First-principles data

| Crystal | Case | Method | Remark | Result |
|---|---|---|---|---|
| gas-phase reaction Si5H12 + H2O → Si(SiH3)3(OH) + SiH4 | - | CCSD(T)//PBE0-D3(BJ) | not checked against measurements; the barrier from the reactants' complex may be much higher | single-step enthalpy of the transition state relative to separated reactants at 298 K 189.3 kJ mol⁻¹ |
| silylation channel of the gas-phase Al(CH3)2Cl + SiHCl3 reaction leading to Al(SiCl3)(CH3)2 + HCl | - | CCSD(T)//ωB97X-D3(BJ) | not checked against measurements | enthalpy of the singlet transition state relative to the separated reactants at 298 K 166.5 kJ mol⁻¹ |
| gas-phase reaction Sn(hfac)2 + H2O → Sn(OH)(hfac) + Hhfac | hfac: hexafluoroacetylacetonato | ωB97M-V//PBE0-D3(BJ) | not checked against measurements; the saddle lies below the separated products; the barrier from the reactants' complex may be much higher | single-step enthalpy of the transition state relative to separated reactants at 298 K 38.9 kJ mol⁻¹; single-step activation free energy from separated reactants at 298 K and 1 bar 83 kJ mol⁻¹; single-step activation free energy from separated reactants at 500 K and 1 bar 115 kJ mol⁻¹; single-step activation free energy from separated reactants at 700 K and 1 bar 147 kJ mol⁻¹ |
| gas-phase reaction BiH2(OtBu) → BiH + tBuOH | - | ωB97M-V//PBE0-D3(BJ) | not checked against measurements; the products need a change of spin | enthalpy of activation at 298 K (one step) 150.0 kJ mol⁻¹; one-step free-energy barrier, ΔG‡, at T = 298 K and p = 1 bar 150 kJ mol⁻¹; one-step free-energy barrier, ΔG‡, at T = 500 K and p = 1 bar 151 kJ mol⁻¹; one-step free-energy barrier, ΔG‡, at T = 700 K and p = 1 bar 151 kJ mol⁻¹ |